DFT results

r2SCAN gives Ca4YSe5 in I4/mmm, no. 139 a density ρ of 4.20 g/cm³, a decomposition energy (negative if stable) of 10 meV/atom, an atomization energy per atom of 4.77 eV per atom and a density of states at the Fermi level of 0.16 per eV per atom. r2SCAN predicts that LaMg3Rh in P2_1/m, no. 11 has a density ρ of 4.48 g/cm³, a decomposition energy (negative if stable) of 24 meV/atom, an atomization energy per atom of 3.27 eV per atom and a density of states at the Fermi level of 0.45 per eV per atom. r2SCAN gives Cd4Se3S in R3m, no. 160 a density ρ of 5.34 g/cm³, a decomposition energy (negative if stable) of 7 meV/atom and an atomization energy per atom of 2.62 eV per atom. r2SCAN gives ThOs2Al2B in P4/mmm, no. 123 a density ρ of 11.36 g/cm³, a decomposition energy (negative if stable) of 17 meV/atom, an atomization energy per atom of 6.51 eV per atom and a density of states at the Fermi level of 0.52 per eV per atom.